## LiNaS3Ti (Cm)
GW (G0W0@r²SCAN) results
calculated band gap: 2.56 eV